one Ag atom on free-standing monolayer 1T-HfSe2 with two Se vacancies, one in each face and as close as they can be, where it lands by r2SCAN+rVV10 (remark: the spin state depends on the k-mesh) => m_Hirshfeld(Ag) 0.01 Bohr magnetons, total magnetic moment 1 Bohr magnetons